Simulation summary

Compound & System & Theory & Remark & Shortest bond from adsorbate Si to surface Rh [Å] \\
\hline
SiH(NMe2)3 adsorbed on bare Rh(111) & coverage 1.01 per nm², intact & rev-vdW-DF2 & partly dissociated, with a bond stretched by over 18%; at best metastable, as a reacted form is lower in r2SCAN+rVV10 & 2.31 \\